First-principles data

| Formula | System | Functional | Result |
|---|---|---|---|
| ZrO2:La (Pca2₁, 6.25% cation-site substitution, 1.56% of O sites vacant for charge balance) | in-plane cell vectors of the polar phase's (001) plane scaled by +2% biaxial strain, own orientation of lowest energy, one special quasi-random Zr30La2O63 cell | r2SCAN+rVV10 | effective coordination number of La 6.5; mean bond length of La 2.407 Å; effective coordination number of Zr 6.4; mean bond length of Zr 2.149 Å; effective coordination number of O 3.2; mean bond length of O 2.155 Å |
| Hf0.5Zr0.5O2:(La,H) in the polar Pca2₁ phase, 6.25% cation-site La and 3.12% anion-site H | relaxed lattice parameters and positions (zero stress), one Hf15Zr15La2O62H2 SQS, no configurational averaging | r2SCAN+rVV10 | effective coordination number of La 7.0; mean bond length of La 2.371 Å; effective coordination number of Hf 6.8; mean bond length of Hf 2.132 Å; effective coordination number of Zr 6.7; mean bond length of Zr 2.143 Å |
| lanthanum- and silicon-doped Pca2_1 HfO2 with the two dopants on 12.5% and 6.25% of the cation sites respectively and 3.12% of the O sites vacant for charge compensation | relaxed lattice parameters and positions (zero stress), one Hf26La4Si2O62 SQS, no configurational averaging | r2SCAN+rVV10 | effective coordination number of La 6.8; mean bond length of La 2.413 Å; effective coordination number of Hf 6.3; mean bond length of Hf 2.118 Å; effective coordination number of Si 4.4; mean bond length of Si 1.703 Å |
| vacancy-compensated La-doped Hf0.25Zr0.75O2 (monoclinic, P21/c) with 12.5% La on cation sites and 3.12% vacancies on O sites | relaxed lattice parameters and positions (zero stress), one Zr21Hf7La4O62 SQS, no configurational averaging | r2SCAN+rVV10 | effective coordination number of La 6.6; mean bond length of La 2.398 Å; effective coordination number of Zr 6.5; mean bond length of Zr 2.139 Å; effective coordination number of Hf 6.5; mean bond length of Hf 2.124 Å |
| La-doped antipolar orthorhombic Pbca HfO2 with 12.5% La on the cation sites and 3.12% charge-compensating O vacancies on the O sites | in-plane cell vectors of the polar phase's (001) plane scaled by 0% biaxial strain, own orientation of lowest energy, one special quasi-random Hf28La4O62 cell | r2SCAN+rVV10 | effective coordination number of La 7.0; mean bond length of La 2.421 Å; effective coordination number of Hf 6.5; mean bond length of Hf 2.130 Å; effective coordination number of O 3.2; mean bond length of O 2.142 Å |